RPBE at r2SCAN's lattice gives O-site N adjacent to O-site N in rutile tin dioxide in P4₂/mnm (defect charge +2, C1 point symmetry) a N-N bond distance at the defect site of 1.287 angstrom. RPBE on r2SCAN geometries gives W-site Re in tungsten mononitride in Pm3̄m (Δμi ≤ 0 and vacancy E_f ≥ 0 as the only bounds on the rich limits, no limits from other compounds) (remark: not checked against measurements) a dissolution energy of Re from bulk Re (W-rich) of 0.72 eV and a dissolution energy of Re from bulk Re (N-rich) of 0.25 eV. HISS predicts that O-site S in β-gallium(III) oxide (O site surrounded by 3 Ga atoms averaging 1.91 Å away, m_tot(q = +3) = 1 μB, m_tot(q = +2) = 0 μB) (remark: one charge is never the lowest (negative U)) has a generalized coordinate change ΔQ, charge states +3/+2 of 3.07 amu^½ Å and a maximum atomic displacement between charge states +3 and +2 of 0.18 angstrom. ωB97M-V/SMD//B3LYP-D4 with no outer waters predicts that [Sr(C₄H₅O₆)(H₂O)₇]⁺ dissolved in water (dodecahedral, singlet, ligand bound by 1 carboxyl O, protonated at alcohol O ×2 and carboxyl O; ligand, in any protonation state: L-tartrate) has a HOMO level of -10.498 eV, a LUMO level (possibly a diffuse orbital) of 0.342 eV, an implicit solvation energy of -411.5 kJ mol⁻¹ and a dipole moment in the center-of-mass frame of 23.64 D.